First-principles data

Calculations on Ba2ScGaSe5 (space group Cmc21, orthorhombic) with r²SCAN+rVV10 yield a frequency of the highest phonon mode of 292 cm-1, a first moment of the normalized phonon density of states of 134 cm-1, a first-moment Debye temperature of 257 K, a maximum phonon gap of 0 cm-1, an E_ZPE of 24.9 meV per atom and a specific heat cv at 298 K of 0.275 kJ/(kg K).
With r²SCAN + spin-orbit coupling, we obtain for holes in bromine monochloride (space group Cmcm, orthorhombic) a Seebeck coefficient at 300 K and a carrier concentration of 1e+18 cm⁻³ of 635 μV/K, a Seebeck coefficient at 300 K and a carrier concentration of 1e+19 cm⁻³ of 437 μV/K, a Seebeck coefficient at 300 K and a carrier concentration of 1e+20 cm⁻³ of 244 μV/K and a Seebeck coefficient at 300 K and a carrier concentration of 1e+21 cm⁻³ of 87 μV/K.